rev-vdW-DF2//r2SCAN+rVV10 gives the reaction HfCp(NMe2)3 → Hf(NMe2)3* + C5H5* (HfCp(NMe2)3 = (cyclopentadienyl)tris(dimethylamido)hafnium) on bare WC(0001), ending in W (0.88 nm² cell) (remark: r2SCAN+rVV10 missed its lab check on barriers; a higher saddle may lie on the way; crowded by its periodic images) an activation barrier (from the adsorbed state) of 1.42 eV and a transition-state energy (relative to the separated reactants) of -1.73 eV.
HSE06-D3(BJ)//r2SCAN+rVV10 predicts that the reaction MoCl5 → MoCl4* + Cl* (opening one of the surface's Si-O bonds) on (101) face of α-cristobalite (SiO₂) bearing 4.9 chlorine atoms per square nanometer (1.63 nm² supercell) (remark: r2SCAN+rVV10 missed its lab check on barriers; a lower path may exist) has an activation barrier (from the adsorbed state) of 3.29 eV and a transition-state energy (relative to the separated reactants) of 2.75 eV.
rev-vdW-DF2//r2SCAN+rVV10 predicts that the reaction O-H* + Y(MeCp)3 → O-Y(MeCp)2* + MeCpH (Y(MeCp)3 = tris(methylcyclopentadienyl)yttrium) at a full inhibitor layer of butanethiol (bound by BuSH + OH* → C4H9S* + H2O; 3.3 per nm²) on amorphous HfO₂ surface with an OH density of 6.7 nm⁻² (1.19 nm² supercell) (remark: not checked against measurements; a spectator ligand has slipped on or left its metal; a surface atom is drawn up, over an unknown barrier; an unconfirmed saddle; crowded by its periodic images; one patch of a glass that a learned potential made) has an activation barrier (from the adsorbed state) of 2.17 eV.
r2SCAN+rVV10 predicts that the reaction Ru(tmm)(CO)3 → Ru(tmm)(CO)2* + CO (Ru(tmm)(CO)3 = tricarbonyl(trimethylenemethane)ruthenium) on β-Si3N4(0001) with 6.0 Cl and 6.0 NH per nm² (1.50 nm² cell) (remark: this method missed its lab check on barriers) has an activation barrier (from the adsorbed state) of 1.87 eV and a transition-state energy (relative to the separated reactants) of 1.49 eV.
RPBE//r2SCAN+rVV10 gives the reaction C12H28NSi* → CH2* + C11H26NSi* at a full inhibitor layer of (dimethylamino)dimethyl(octyl)silane (bound by SiMe2(nOct)(NMe2) → SiC12H28N* + ½ H2; 2.6 per nm²) on Mo(110) (clean surface) (1.54 nm² supercell) (remark: r2SCAN+rVV10 missed its lab check on layers' densities and losses; an unconfirmed saddle) an activation barrier of 1.01 eV.
rev-vdW-DF2//r2SCAN+rVV10 gives the reaction C2H5S* → C2H5* + S* at a full inhibitor layer of diethyl disulfide (bound by Et2S2 → 2 C2H5S*; 2.5 per nm²) on Ru(0001) (clean surface) (1.57 nm² supercell) (remark: r2SCAN+rVV10 missed its lab check on layers' densities and losses) an activation barrier of 0.50 eV.
rev-vdW-DF2//r2SCAN+rVV10 predicts that the reaction N-H* + Ru(dmbd)(CO)3 → N-Ru(CO)3(dmbd·H)* (Ru(dmbd)(CO)3 = tricarbonyl(2,3-dimethylbutadiene)ruthenium) on TiN(111) capped with a complete NH layer in place of the next N layer (0.93 nm² supercell) (remark: r2SCAN+rVV10 missed its lab check on barriers; a structure isn't fully relaxed; crowded by its periodic images; the path was followed in a higher electronic state) has an activation barrier (from the adsorbed state) of 2.12 eV and a transition-state energy (relative to the separated reactants) of 1.57 eV.
rev-vdW-DF2//r2SCAN+rVV10 predicts that the reaction RuCp2 → Ru(C5H5)* + C5H5* (RuCp2 = bis(cyclopentadienyl)ruthenium) on a-Al₂O₃ with 7.2 F/nm² (1.11 nm² supercell) (remark: r2SCAN+rVV10 missed its lab check on barriers; a lower path may exist; a structure isn't fully relaxed; one patch of a glass that a learned potential made; the slab has a lower form) has an activation barrier (from the adsorbed state) of 3.30 eV and a transition-state energy (relative to the separated reactants) of 2.40 eV.
ωB97M-V//r2SCAN+rVV10 predicts that the reaction MoH2(C5H5)* + H2 → MoH3* + CpH on Si(100)-(2×1), with one H on each dimer atom, carrying the product of Si-H* + MoCp2H2 → Si-MoH2(C5H5)* + CpH (1.18 nm² supercell) (remark: not checked against measurements; a barrierless path may exist; a higher saddle may lie on the way; the precursor's own reaction is doubtful; the saddle covers only part of the step) has an activation barrier (from the adsorbed state) of 1.64 eV and a transition-state energy (relative to the separated reactants) of 1.59 eV.
optB88-vdW//r2SCAN+rVV10 predicts that the reaction Ta(NtBu)(NMe2)3 → Ta(NtBu)(NMe2)2* + NMe2* (Ta(NtBu)(NMe2)3 = (tert-butylimido)tris(dimethylamido)tantalum) on Cu(111) (clean surface) (1.48 nm² supercell) (remark: r2SCAN+rVV10 missed its lab check on barriers) has an activation barrier (from the adsorbed state) of 0.65 eV and a transition-state energy (relative to the separated reactants) of -0.97 eV.
optB88-vdW//r2SCAN+rVV10 predicts that the reaction MoH2(C5H5)* + H2 → MoH3* + CpH on AlN(0001), with NH2 on three in four of the top Al atoms and NH3 on the rest, carrying the product of N-H* + MoCp2H2 → N-MoH2(C5H5)* + CpH (1.00 nm² supercell) (remark: not checked against measurements; a higher saddle may lie on the way; a spin crossing wasn't calculated; the polar slab has an unscreened field; the precursor's own reaction is doubtful) has an activation barrier (from the adsorbed state) of 1.33 eV and a transition-state energy (relative to the separated reactants) of 1.22 eV.
rev-vdW-DF2//r2SCAN+rVV10 gives the reaction MoOCl4 → MoOCl3* + Cl* on amorphous InGaZnO₄ surface with an OH density of 6.9 nm⁻² (1.16 nm² supercell) (remark: r2SCAN+rVV10 missed its lab check on barriers; a higher saddle may lie on the way; includes a rearrangement of the surface; one patch of a glass that a learned potential made; other bonds change too; the adsorbed molecule has a nearly broken bond; the slab has a lower form) an activation barrier (from the adsorbed state) of 0.29 eV.
RPBE//r2SCAN+rVV10 gives the reaction C4H9S* + H2O → BuSH + OH* at a full inhibitor layer of butanethiol (bound by BuSH → C4H9S* + ½ H2; 6.1 per nm²) on W(110) (clean surface) (1.48 nm² supercell) (remark: r2SCAN+rVV10 missed its lab check on layers' densities and losses; includes a rearrangement of the surface) an activation barrier (from the adsorbed state) of 0.34 eV.
rev-vdW-DF2//r2SCAN+rVV10 gives the reaction Ru(tmm)(CO)3 → Ru(tmm)(CO)2* + CO* (Ru(tmm)(CO)3 = tricarbonyl(trimethylenemethane)ruthenium) on bare NiAl(110) (0.92 nm² cell) (remark: r2SCAN+rVV10 missed its lab check on barriers; a higher saddle may lie on the way; a lower path may exist; the adsorbed molecule has a nearly broken bond) an activation barrier (from the adsorbed state) of 0.79 eV.
ωB97M-V//r2SCAN+rVV10 predicts that the reaction Mo(cht)(CO)3 → Mo(cht)(CO)2* + CO (Mo(cht)(CO)3 = tricarbonyl(cycloheptatriene)molybdenum) on hydroxylated m-ZrO₂(1̄11) surface (4.5 bridging OH/nm²) (1.33 nm² supercell) (remark: r2SCAN+rVV10 missed its lab check on barriers; a lower, reacted state exists; includes a rearrangement of the surface; the saddle may be that of another motion) has an activation barrier (from the adsorbed state) of 1.95 eV.
r2SCAN+rVV10 gives the reaction HfCp(NMe2)3 → Hf(C5H5)(NMe2)2* + NMe2* (HfCp(NMe2)3 = (cyclopentadienyl)tris(dimethylamido)hafnium) on clean c-TaN(100), distorted (1.54 nm² supercell) (remark: this method missed its lab check on barriers; a structure isn't fully relaxed; includes a rearrangement of the surface; the ideal slab's distortion is peculiar to this cell) an activation barrier (from the adsorbed state) of 0.59 eV.
rev-vdW-DF2//r2SCAN+rVV10 gives the reaction Ru(EtCp)2 → C14H17Ru* + H* (by C-H scission; Ru(EtCp)2 = bis(ethylcyclopentadienyl)ruthenium) at a full inhibitor layer of acetic acid (bound by AcOH + OH* → C2H3O2* + H2O; 4.1 per nm²) on amorphous MoO3 with 4.1 OH per nm² (a model of molybdenum's native oxide) (1.46 nm² cell) (remark: not checked against measurements; a structure isn't fully relaxed; its electronic state is in doubt; one patch of a glass that a learned potential made; other bonds change too; the reference layer relaxed to a lower form) an activation barrier (from the adsorbed state) of 0.88 eV.
HSE06-D3(BJ)//r2SCAN+rVV10 predicts that the reaction Si3H8 → Si2H5* + SiH3* on bare Si₀.₅Ge₀.₅(100) slab whose surface dimers are buckled with p(2×2) periodicity (1.22 nm² supercell) (remark: r2SCAN+rVV10 missed its lab check on barriers; a lower path may exist; one random arrangement of the alloy) has an activation barrier (from the adsorbed state) of 0.57 eV and a transition-state energy (relative to the separated reactants) of -0.45 eV.
rev-vdW-DF2//r2SCAN+rVV10 predicts that the reaction WCl4* + H2 → WHCl3* + HCl on Cu₂O(100) (5.6 bridging OH/nm², a model of copper's native oxide) after O-H* + WCl₅ → O-WCl₄* + HCl, with its product in place (1.43 nm² supercell) (remark: not checked against measurements) has an activation barrier (from the adsorbed state) of 1.17 eV, a transition-state energy (relative to the separated reactants) of 1.26 eV, a reaction energy (from the separated reactants to the adsorbed products) of 0.87 eV, a reaction energy (from the separated reactants to the separated products) of 1.26 eV and a desorption energy of the gaseous product of 0.39 eV.
HSE06-D3(BJ)//r2SCAN+rVV10 predicts that the reaction Ge-H* + Si2H6 → Ge-SiH2(SiH3)* + H2 on 2×1-reconstructed Ge(100) with both atoms of each dimer terminated by one H apiece (1.28 nm² supercell) (remark: r2SCAN+rVV10 missed its lab check on barriers; other bonds change too) has an activation barrier (from the adsorbed state) of 1.88 eV and a transition-state energy (relative to the separated reactants) of 1.32 eV.
r2SCAN+rVV10 predicts that the reaction O-H* + MoF6 → O-MoF5* + HF on GaN(0001) fully covered by OH and H₂O in a 3:1 ratio, one per top Ga site (1.05 nm² supercell) (remark: this method missed its lab check on barriers; a higher saddle may lie on the way; includes a surface proton's move; the polar slab has an unscreened field; the slab has a lower form) has an activation barrier (from the adsorbed state) of 0.60 eV.
optB88-vdW//r2SCAN+rVV10 predicts that the reaction hexyne → C6H10* (in which its C bonds to the surface's O; hexyne = 3-hexyne) on model Ru native oxide: disordered RuO₂ overlayer on Ru(0001), 3.8 OH per nm² (1.57 nm² supercell) (remark: r2SCAN+rVV10 missed its lab check on barriers; its electronic state is in doubt; one patch of a glass that a learned potential made) has an activation barrier (from the adsorbed state) of 0.86 eV and a transition-state energy (relative to the separated reactants) of -0.37 eV.
optB88-vdW//r2SCAN+rVV10 gives the reaction RuCp2 → C10H9Ru* + H* (by C-H scission; RuCp2 = bis(cyclopentadienyl)ruthenium) on clean TiC(100) (1.21 nm² supercell) (remark: r2SCAN+rVV10 missed its lab check on barriers) an activation barrier (from the adsorbed state) of 0.99 eV and a transition-state energy (relative to the separated reactants) of 0.29 eV.
RPBE//r2SCAN+rVV10 predicts that the reaction C4H7O* + H2O → butanal + OH* at a full inhibitor layer of butanal (bound by butanal → C4H7O* + ½ H2; 5.4 per nm²) on Pt(111) (clean surface) (1.67 nm² supercell) (remark: r2SCAN+rVV10 missed its lab check on layers' densities and losses) has an activation barrier (from the adsorbed state) of 2.13 eV, a transition-state energy (relative to the separated reactants) of 2.67 eV and a reaction energy (from the separated reactants to the adsorbed products) of 1.81 eV.
optB88-vdW//r2SCAN+rVV10 gives the reaction HfCp(NMe2)3 → Hf(NMe2)3* + C5H5* (HfCp(NMe2)3 = (cyclopentadienyl)tris(dimethylamido)hafnium) on Ir(111) (clean surface) (1.02 nm² supercell) (remark: r2SCAN+rVV10 missed its lab check on barriers; crowded by its periodic images; the adsorbed molecule has a nearly broken bond) an activation barrier (from the adsorbed state) of 1.65 eV.